Simulation summary

Task: estimate the ωB97X-D3(BJ) result for gaseous SbHF (name: fluorohydridoantimony).
Answer: harmonic wavenumber (mode 1 of 3 in ascending order) 617 cm-1, harmonic wavenumber (mode 2 of 3 in ascending order) 680 cm-1 and harmonic wavenumber (mode 3 of 3 in ascending order) 1983 cm-1

Task: estimate the r2SCAN result for interstitial H in amorphous Ga-Zn oxide (Ga:Zn = 1:2) (charge -1, as a hydroxyl whose O is bonded to Zn at 2.00 Å, Zn at 2.06 Å, Zn at 2.08 Å, with the next O 2.29 Å from H) (remark: a learned potential made the glass; this method's wavenumbers just missed their lab check).
Answer: harmonic O-H stretch wavenumber 3649 cm-1, O-H bond length 0.970 Å and Bader charge of H 0.57 e

Q: What does r2SCAN give for substitutional S in Ge (at the measured lattice, charge +2, Td symmetry, atom: the defect's S, with 4 Ge as neighbours)?
A: The single-atom (Einstein) wavenumber (stiffest axis, with all other atoms held) is 215 cm-1, the single-atom (Einstein) wavenumber (middle axis, with all other atoms held) is 215 cm-1, the single-atom (Einstein) wavenumber (softest axis, with all other atoms held) is 214 cm-1 and the single-atom (Einstein) wavenumber (stiffest axis, with all other atoms held, 64-site cell, one k-point) is 221 cm-1.

Task: estimate the r2SCAN ΔSCF result for an In atom (with a share of the trapped electrons; neighbours O at 2.10, 2.15, 2.19 and 2.31 Å; nearest metal In at 2.80 Å; 2.64 Å from the defect) at interstitial H (charge -1; as a hydroxyl; nearest metals Ga at 2.4 Å, In at 2.6 Å, Zn at 2.9 Å, Ga at 3.1 Å and Ga at 3.3 Å) in In-Ga-Zn oxide (amorphous, 1:1:2 metal atomic ratio) (remark: not checked against measurements; a learned potential made the glass; metals trap two of the electrons, and in HSE06 such forms are almost never as stable as charge +1; includes a lasting rearrangement of the glass; without the cell's charged background, about 0.2 eV higher per unit of positive charge).
Answer: core-level In 3d binding-energy shift (relative to its element's mean in the defect-free film) -0.40 eV

Q: What does r2SCAN give for As on Si's site next to C on Si's site in diamond cubic Si (Fd-3m) (charge -1, C3v symmetry, atom: the defect's C, with 3 Si as neighbours)?
A: The on-site force constant (stiffest axis, with all other atoms held) is 22.9 eV/Å², the on-site force constant (middle axis, with all other atoms held) is 21.9 eV/Å² and the on-site force constant (softest axis, with all other atoms held) is 4.10 eV/Å².

Q: What does r2SCAN+rVV10 give for rearranged fluorinated rutile TiO$_2$(110) with F at terminal and bridging sites, after HF adsorption to a coverage of 1.7 nm⁻² (1.15 nm² surface cell) (remark: a rebuilt layer, which a real surface needn't reach; from a provisional projection; sensitive to the slab's thickness)?
A: The mean ICOHP of the intact back bonds to F, O before the modification (surface Ti bonded to 1 F of the added atoms) is -3.68 eV and the mean ICOHP of the intact back bonds to F, O after the modification (surface Ti bonded to 1 F of the added atoms) is -4.41 eV.

Task: estimate the r2SCAN+rVV10 result for one Pt atom on a suspended graphene membrane with two adjacent carbon atoms missing (at the relaxed adatom position).
Answer: Bader charge of Pt 0.59 e, Hirshfeld moment of Pt 0.00 μB, net spin moment 0 μB and shortest Pt-C distance 1.97 Å

Q: What does RPBE//rev-vdW-DF2 give for Nb$_2$P$_5$ (Pnma, orthorhombic) (remark: not checked against measurements)?
A: The harmonic free energy of formation at 200 °C (from solid Nb and black phosphorus) is -0.557 eV/atom, the harmonic free energy of formation at 300 °C (from solid Nb and black phosphorus) is -0.551 eV/atom and the harmonic free energy of formation at 400 °C (from solid Nb and black phosphorus) is -0.546 eV/atom.